{"formula": "La₂Ir₄GeAs₃", "sg": "P4̄m2", "xc": "r2SCAN", "mean interband ε2 from 800 to 2500 nm": 24}
{"formula": "ScMg₅Pd₆", "sg": "P2/m", "xc": "r2SCAN", "mean interband ε2 from 800 to 2500 nm": 27}
{"formula": "BaCu₂Sb₂", "sg": "P4/nmm", "xc": "r2SCAN", "mean interband ε2 from 800 to 2500 nm": 14}
{"formula": "Y₂CoCdC", "sg": "P4/mmm", "xc": "r2SCAN", "mean interband ε2 from 800 to 2500 nm": 26}
{"formula": "Ba2Au17", "sg": "R-3m", "xc": "r2SCAN", "mean interband ε2 from 800 to 2500 nm": 54}
{"formula": "Pd₃ZnIn₃", "sg": "R3̄m", "xc": "r2SCAN", "mean interband ε2 from 800 to 2500 nm": 14}
{"formula": "Rh₂Pt₂Cu", "sg": "C2/m", "xc": "r2SCAN", "mean interband ε2 from 800 to 2500 nm": 111}
{"formula": "Ba₄Ge₂Bi₅", "sg": "P2/m", "xc": "r²SCAN+rVV10", "mean interband ε2 from 800 to 2500 nm": 23}
{"formula": "Ce₂VWN₆", "sg": "P2₁/c", "xc": "r2SCAN", "mean interband ε2 from 800 to 2500 nm": 14}
{"formula": "LaPd₂SnP", "sg": "P4/nmm", "xc": "r2SCAN", "mean interband ε2 from 800 to 2500 nm": 27}
{"formula": "Au₄Zn₃Al", "sg": "I4/mmm", "xc": "r2SCAN", "mean interband ε2 from 800 to 2500 nm": 18}
{"formula": "ScMoGe", "sg": "Pnma", "xc": "r2SCAN", "mean interband ε2 from 800 to 2500 nm": 25}
{"formula": "Hf₂Co₃Ni", "sg": "R3̄m", "xc": "r2SCAN", "mean interband ε2 from 800 to 2500 nm": 46}
{"formula": "Hf₄GeP", "sg": "P4/mcc", "xc": "r2SCAN", "mean interband ε2 from 800 to 2500 nm": 26}
{"formula": "CoNi₂Pd", "sg": "R3m", "xc": "r2SCAN", "mean interband ε2 from 800 to 2500 nm": 51}
{"formula": "YRu₆As₄", "sg": "P6̄m2", "xc": "r2SCAN", "mean interband ε2 from 800 to 2500 nm": 35}
{"formula": "Y2ZnIn3", "sg": "Fmmm", "xc": "r2SCAN", "mean interband ε2 from 800 to 2500 nm": 23}
{"formula": "Fe₂Ni₇", "sg": "P6̄2m", "xc": "r2SCAN", "mean interband ε2 from 800 to 2500 nm": 41}
{"formula": "HfRuP", "sg": "P-62m", "xc": "r2SCAN", "mean interband ε2 from 800 to 2500 nm": 28}
{"formula": "NiIr₃", "sg": "R3̄m", "xc": "r2SCAN", "mean interband ε2 from 800 to 2500 nm": 80}
{"formula": "YPd₈Au₂", "sg": "C2/m", "xc": "r2SCAN", "mean interband ε2 from 800 to 2500 nm": 43}
{"formula": "ScMoB₄", "sg": "P6/mmm", "xc": "r2SCAN", "mean interband ε2 from 800 to 2500 nm": 24}
{"formula": "MoRu₅Ga₄", "sg": "P4/mmm", "xc": "r2SCAN", "mean interband ε2 from 800 to 2500 nm": 26}
{"formula": "NiAs-type TiAs", "xc": "r2SCAN", "mean interband ε2 from 800 to 2500 nm": 24}
{"formula": "Ba₂In₆Ge₃", "sg": "P6̄2m", "xc": "r2SCAN", "mean interband ε2 from 800 to 2500 nm": 40}
{"formula": "Ca2Rh3Ir3B4", "sg": "P2/m", "xc": "r2SCAN", "mean interband ε2 from 800 to 2500 nm": 22}
{"formula": "La₅Ga₂Ge₅", "sg": "C2/m", "xc": "r2SCAN", "mean interband ε2 from 800 to 2500 nm": 31}
{"formula": "Ni2Cu3Au4", "sg": "C2/m", "xc": "r2SCAN", "mean interband ε2 from 800 to 2500 nm": 26}
{"formula": "Ti3Mn", "sg": "Cmcm", "xc": "r2SCAN", "mean interband ε2 from 800 to 2500 nm": 36}
{"formula": "TiNbAl₂", "sg": "I4̄m2", "xc": "r2SCAN", "mean interband ε2 from 800 to 2500 nm": 30}
{"formula": "Ti4C2AsS", "sg": "P-6m2", "xc": "r2SCAN", "mean interband ε2 from 800 to 2500 nm": 31}
{"formula": "EuCuSb", "sg": "P6₃/mmc", "xc": "r2SCAN", "mean interband ε2 from 800 to 2500 nm": 6.8}